{"formula": "FePbGe", "sg": "#57", "xc": "r2SCAN", "remark": "doubtful", "relative energy vs. Ima2 ordering [meV atom⁻¹]": -59.05}